Formula, Symmetry, Functional, Result
Ir2PtB2, I4/mmm, r2SCAN, Ir 5d orbital occupancy per atom 7.7; occupied Ir 5d band centre relative to EF -4.02 eV; Pt 5d orbital occupancy per atom 9.0; occupied Pt 5d band centre relative to EF -3.35 eV; B 2p orbital occupancy per atom 2.4; occupied B 2p band centre relative to EF -6.34 eV
Co2Ge3, "C2/c, #15", r2SCAN, Co 3d orbital occupancy per atom 8.0; occupied Co 3d band centre relative to EF -2.14 eV; Ge 4s orbital occupancy per atom 1.5; occupied Ge 4s band centre relative to EF -8.80 eV; Ge 4p orbital occupancy per atom 2.6; occupied Ge 4p band centre relative to EF -3.85 eV
PbSbO2Br, "Cmcm, #63", r2SCAN, Pb 6s orbital occupancy per atom 1.9; VBM-referenced center of mass of the occupied Pb 6s partial DOS -6.12 eV; Pb 6p orbital occupancy per atom 1.0; VBM-referenced center of mass of the occupied Pb 6p partial DOS -3.25 eV; Sb 5s orbital occupancy per atom 1.6; VBM-referenced center of mass of the occupied Sb 5s partial DOS -6.45 eV
Ni8FeS8, "Fm-3m, #225", r2SCAN, Ni 3d orbital occupancy per atom 8.7; occupied Ni 3d band centre relative to EF -2.47 eV; Fe 3d orbital occupancy per atom 6.5; occupied Fe 3d band centre relative to EF -2.95 eV; S 3p orbital occupancy per atom 4.6; occupied S 3p band centre relative to EF -5.22 eV
HfNb2Sn, "P4/mmm, #123", r2SCAN, Hf 5d orbital occupancy per atom 3.1; occupied Hf 5d band centre relative to EF -2.09 eV; Nb 4d orbital occupancy per atom 4.3; occupied Nb 4d band centre relative to EF -1.80 eV; Sn 5s orbital occupancy per atom 1.2; occupied Sn 5s band centre relative to EF -8.58 eV
Gd2HgPb3, "Cmmm, #65", r2SCAN, Pb 6s orbital occupancy per atom 1.6; occupied Pb 6s band centre relative to EF -8.63 eV; Pb 6p orbital occupancy per atom 2.7; occupied Pb 6p band centre relative to EF -2.27 eV
Ca2PtCu4Ge3, "P-4m2, #115", r2SCAN, Ge 4p orbital occupancy per atom 3.5; occupied Ge 4p band centre relative to EF -3.04 eV
LiMnCrO4, "Imma, #74", r2SCAN+U, Mn 3d orbital occupancy per atom 4.8; VBM-referenced center of mass of the occupied Mn 3d partial DOS -4.70 eV; Cr 3d orbital occupancy per atom 4.1; VBM-referenced center of mass of the occupied Cr 3d partial DOS -2.14 eV; O 2p orbital occupancy per atom 5.0; VBM-referenced center of mass of the occupied O 2p partial DOS -3.62 eV